formula	space group	case	theory	remark	result
Ba$_3$Ti$_3$O$_6$(BO$_3$)$_2$	P31m	-	r2SCAN	-	density 4.95 g/cm³; energy above competing phases 13 meV/atom; cohesive energy 6.53 eV/atom
CaTc$_2$P$_2$	I4/mmm	-	phonons alone in PBEsol, at 300 K	-	mean free path of electrons at 300 K 7.3 nm
NaTa$_2$O$_5$	Cmmm	-	r2SCAN+rVV10	-	formation energy -2.86 eV per atom
K2NaAlH6	Fm-3m	-	HSE06	-	computed least direct gap 3.96 eV
antiperovskite lithium oxybromide	Pm$\bar{3}$m	-	r2SCAN	-	electronic permittivity 3.35; lowest optical vibration at Γ 163 cm⁻¹; highest vibration at Γ, with the longitudinal shift 590 cm⁻¹; mean frequency of the polar vibrations 209 cm⁻¹
Cs2NaRhF6	Fm-3m	-	PBEsol, quasi-harmonic to first order	-	mean linear thermal expansion at 300 K by PBEsol 31.8 10⁻⁶/K; mean Grüneisen parameter at 300 K by PBEsol 1.67; thermal pressure coefficient at 300 K by PBEsol 3.71 MPa/K
C$_2$N$_4$S$_2$	C2/m	-	HSE06+D3	-	volume 15.2 Å³ per atom
CaMg2Ga2N4	Cm	-	r2SCAN	-	density 4.20 g/cm³; energy above competing phases 14 meV/atom; cohesive energy 4.20 eV/atom
YInTe	P4/nmm	-	r2SCAN+rVV10	-	formation energy -1.03 eV per atom
Y$_2$In$_4$O$_9$	P$\bar{3}$	-	r2SCAN	-	volume 13.3 Å³ per atom
SrCdSbBr	P-3m1	-	a calculation of effective masses (r2SCAN on HSE06+D3's structure, without spin-orbit coupling)	or more	electron mass in the heaviest direction 50 mₑ
Sc$_2$Hf$_3$Ti$_7$N$_{12}$	P$\bar{3}$m1	-	r2SCAN, from the optical spectrum	-	plasma energy of the free electrons 5.22 eV
TeBr$_2$Cl$_2$	P2/c	-	r2SCAN+rVV10	-	formation energy -0.59 eV per atom
Rb$_3$P$_4$F$_3$	P2/m	-	r2SCAN+rVV10	-	net magnetic moment 0.00 μB per atom
Li2BeCl4	R-3	temperature: 300	Boltzmann equation in PET-MAD, on a structure that the potential relaxed and DFT didn't	-	share of the lattice thermal conductivity that is tunnelling between modes at 300 K by the Boltzmann equation in a learned potential 48 %; share of the heat-carrying phonons' scattering that is by four-phonon collisions at 300 K by the Boltzmann equation in a learned potential 22 %; free path beyond which half of the heat is carried at 300 K by the Boltzmann equation in a learned potential 7.1 nm
MnPtAs4	P2/m	-	r2SCAN	-	formation energy -0.39 eV per atom